DFT results

crystal; symmetry; functional; magnetization M [μB/atom]
Br2Mg2Te; R3m; HSE06+D3; 0.00
Li2Ge2S5; Pmm2; r2SCAN+rVV10; 0.00
Co6FeMn; P4/mmm; r²SCAN; 2.22
MoSi6Ta2; C222; r²SCAN; 0.00
Al3GeKSb2; Pnnm; HSE06; 0.00
OSn; Pbca; r2SCAN+rVV10; 0.00
C2NiSr; P41; r²SCAN; 0.00
Nb9Sc; P4/m; r²SCAN; 0.00
Mo2Re; P-3m1; r2SCAN+rVV10; 0.00
CaCl4I2; Imma; HSEsol; 0.00
B3Re; P-6m2; r²SCAN; 0.00
VCoSi; F-43m; r²SCAN; 0.00
O6SnTi2; P-31m; HSE06; 0.00
zircon-type LuO4V; -; r2SCAN+U; 0.00
AlSiY; P-6m2; r²SCAN; 0.00
YTaRu3OsSn2; R3m; r²SCAN; 0.00
Al5BeC2N3; R3m; r2SCAN+rVV10; 0.00
N4ScTi4; I4/m; r²SCAN; 0.00
Ni4P7Si; R3; r²SCAN; 0.00
C3CsF15Hf6N6O2; P3m1; r²SCAN; 0.00
Ag3TaTe4; P-43m; r²SCAN; 0.00
BaRu2Si2; Fddd; r²SCAN; 0.00
Cd3Se4Zn; P-43m; HSEsol; 0.00
Bi2Li2Nb2O9; P-3c1; HSE06; 0.00